{"formula": "GeBiSbTe₄", "sg": "C2/m, monoclinic", "case": "2D slab, 1-layer slab", "xc": "HSE06@PBE", "ionization potential (IP) [eV]": 5.17}
{"formula": "MgCd2ZnO4", "sg": "C2/m", "case": "(010) surface, 6.3 Å film", "xc": "GGA-PBEsol", "ionization potential (IP) [eV]": 4.97}
{"formula": "AuBaSbSe₃ (010)", "sg": "P2₁/m, monoclinic", "case": "slab thickness = 8.1 Å", "xc": "GGA-PBEsol", "ionization potential (IP) [eV]": 4.87}
{"formula": "ordered GaTe₀.₅S₀.₅", "sg": "C2/m, monoclinic", "case": "2D slab, 2-layer slab", "xc": "r2SCAN+D3(BJ)", "ionization potential (IP) [eV]": 5.42}
{"formula": "Sn₂Ti₂ZrS₁₀", "sg": "C2/m, monoclinic", "case": "2D slab, 2-layer slab", "xc": "rVV10", "ionization potential (IP) [eV]": 6.56}
{"formula": "SnLi₂K₂Te₄", "case": "(110)-oriented slab, roughly 9 angstroms thick, using the ordered phase's crystallographic axes, outermost tellurium atoms replaced by selenium", "xc": "N12-SX", "ionization potential (IP) [eV]": 5.80}
{"formula": "MoSSe", "case": "sheet", "xc": "r²SCAN", "remark": "doubtful", "ionization potential (IP) [eV]": 6.20}
{"formula": "CaGeSeO₆ (112̄0)", "sg": "P312, trigonal", "case": "slab thickness = 9.8 Å", "xc": "r²SCAN", "ionization potential (IP) [eV]": 7.51}
{"formula": "RhTeBr", "sg": "P3m1", "case": "sheet, 1 layer", "xc": "r2SCAN+D3(BJ)", "remark": "doubtful", "ionization potential (IP) [eV]": 5.62}
{"formula": "Li2SrSe2", "sg": "P-3m1", "case": "(11-20) surface, 6.4 Å film", "xc": "GGA-PBEsol", "ionization potential (IP) [eV]": 4.73}
{"formula": "CdAuKS₂ (010)", "sg": "P2/c, monoclinic", "case": "slab thickness = 5.3 Å", "xc": "GGA-PBEsol", "ionization potential (IP) [eV]": 4.82}
{"formula": "HfSn₂SiO₆", "sg": "R3, rhombohedral", "case": "2D slab, 4-layer slab", "xc": "r2SCAN+rVV10", "remark": "doubtful", "ionization potential (IP) [eV]": 4.66}
{"formula": "Bi₂MgSr₂ (110)", "sg": "Cmc2₁, orthorhombic", "case": "slab thickness = 4.7 Å", "xc": "optB88-vdW", "ionization potential (IP) [eV]": 3.42}
{"formula": "BiSBr", "sg": "P21/m", "case": "sheet, 5 layers", "xc": "HSE06+D3", "ionization potential (IP) [eV]": 6.92}
{"formula": "AlGa₂P₃ (100)", "sg": "C2, monoclinic", "case": "slab thickness = 11.6 Å", "xc": "DFT-LDA", "ionization potential (IP) [eV]": 5.61}
{"formula": "TaTlRa₂O₆ (110)", "sg": "Fm3̄m, cubic", "case": "slab thickness = 6.0 Å", "xc": "HSE12s", "ionization potential (IP) [eV]": 6.48}
{"formula": "WSTe", "sg": "Imm2, orthorhombic", "case": "2D slab, 1-layer slab", "xc": "HSE06+D3(BJ)", "ionization potential (IP) [eV]": 5.28}
{"formula": "Hf2SnSe6", "sg": "P-31m", "case": "sheet, 3 layers", "xc": "r2SCAN+D3(BJ)", "ionization potential (IP) [eV]": 6.11}
{"formula": "RhInF₆", "sg": "C2/m, monoclinic", "case": "2D slab, 2-layer slab", "xc": "optB88-vdW", "ionization potential (IP) [eV]": 7.57}
{"formula": "Zn₂CdS₂Te (112̄0)", "sg": "P3m1, trigonal", "case": "slab thickness = 8.1 Å", "xc": "HISS", "ionization potential (IP) [eV]": 6.30}
{"formula": "MgCd3Zn2S6", "sg": "P31m", "case": "(10-10) surface, 12.0 Å film", "xc": "HSE12", "ionization potential (IP) [eV]": 7.02}
{"formula": "Ga₂AlLi₃O₆ (010)", "sg": "Cm, monoclinic", "case": "slab thickness = 9.2 Å", "xc": "r2SCAN+D3(BJ)", "ionization potential (IP) [eV]": 6.25}
{"formula": "Mn₂GeSe₄ (101)", "sg": "I4̄2m, tetragonal", "case": "slab thickness = 5.1 Å", "xc": "DFT-LDA", "remark": "not the ground state", "ionization potential (IP) [eV]": 5.21}
{"formula": "ordered Mg₀.₂₅Hg₀.₅Zn₀.₂₅S (112̄0)", "sg": "R3m, rhombohedral", "case": "slab thickness = 6.0 Å", "xc": "HSE", "ionization potential (IP) [eV]": 6.44}
{"formula": "Mo2STe3", "case": "sheet", "xc": "r²SCAN", "remark": "doubtful", "ionization potential (IP) [eV]": 5.40}
{"formula": "TaSrF₇ (010)", "sg": "P2₁/m, monoclinic", "case": "slab thickness = 3.6 Å", "xc": "MS-PBEl", "ionization potential (IP) [eV]": 8.74}
{"formula": "BiSc₂SbTe₆", "sg": "Cm, monoclinic", "case": "2D slab, 2-layer slab", "xc": "DFT-LDA", "remark": "doubtful", "ionization potential (IP) [eV]": 5.40}
{"formula": "ordered SnS₀.₂Se₀.₈ (110)", "sg": "I4/mmm, tetragonal", "case": "slab thickness = 11.8 Å", "xc": "HSE", "ionization potential (IP) [eV]": 4.42}
{"formula": "Te (0001)", "sg": "P3₁21, trigonal", "case": "slab thickness = 6.0 Å", "experiment": "Te (P3121): ionisation energy = 4.9 eV (photoemission threshold)", "xc": "HSE", "ionization potential (IP) [eV]": 5.99}
{"formula": "Al₅NAs₄ (010)", "sg": "Cm, monoclinic", "case": "slab thickness = 7.7 Å", "xc": "HISS", "ionization potential (IP) [eV]": 6.06}
{"formula": "Nb2Sn3S6Se4", "sg": "Cm", "case": "sheet, 2 layers", "xc": "TASK", "remark": "doubtful", "ionization potential (IP) [eV]": 5.61}
{"formula": "ZnCdMgSe₃ (010)", "sg": "Imm2, orthorhombic", "case": "slab thickness = 6.2 Å", "xc": "r²SCAN", "ionization potential (IP) [eV]": 5.89}